Calculated properties

Q: What does PBEsol ΔSCF on r2SCAN+rVV10 geometries give for a C atom (in C3H9O4Si; bonded to 3 H and O) of the adsorbed product of the step O-SiHMe(OEt)* + O3 → O-SiH(OEt)(OOOMe)* (earlier: SiHMe(OEt)2 binds at O-H and loses OEt as EtOH) on α-cristobalite SiO2(101) with 4.9 single silanols per nm² (coverage 0.61 per nm²) (remark: its lab check passed, but had no case like this; the product may have lower forms)?
A: The core-level C 1s binding energy (from the vacuum level of the adsorbate-free surface, calibrated to one measured line) is 291.81 eV.

Q: What does PBEsol ΔSCF on r2SCAN+rVV10 geometries give for a C atom (in a molecule with no bond to the surface; bonded to 2 H, N and C; one of 2 alike) of intact adsorbed SiMe3(NEt2) on am-Al₂O₃ with a surface OH concentration of 7.2 per nm² (coverage 0.90 per nm²) (remark: its lab check passed, but had no case like this; one small patch, and a learned potential made the glass; the surface is metastable, as it has a lower form)?
A: The core-level C 1s binding energy (from the vacuum level of the adsorbate-free surface, calibrated to one measured line) is 290.68 eV.

Task: estimate the PBEsol ΔSCF on r2SCAN+rVV10 geometries result for a C atom (bonded to 3 C) of intact adsorbed Ru(EtCp)2 on buckled-dimer Si₀.₅Ge₀.₅(100)p(2×2) surface without adsorbates (coverage 0.82 per nm²) (remark: its lab check passed, but had no case like this; one random arrangement of the alloy; partly dissociated, with a bond stretched by over 18%; less sure, as electrons probably drifted into a level that the hole pulls down).
Answer: core-level C 1s binding energy (from the vacuum level of the adsorbate-free surface, calibrated to one measured line) 289.18 eV

Q: What does PBEsol ΔSCF on r2SCAN+rVV10 geometries give for a C atom (in C7H11HfN; bonded to H, 2 C and Hf; one of 5 alike) of the adsorbed product of the step O-H* + O-Hf(C5H5)(NMe2)2* → (O)2Hf(C5H5)(NMe2)* + HNMe2 (earlier: HfCp(NMe2)3 binds at O-H and loses NMe2 as HNMe2) on surface-hydroxylated m-HfO₂(001) (7.6 OH_br/nm²) (coverage 0.95 per nm²) (remark: its lab check passed, but had no case like this; the product may have lower forms)?
A: The core-level C 1s binding energy (from the vacuum level of the adsorbate-free surface, calibrated to one measured line) is 289.82 eV.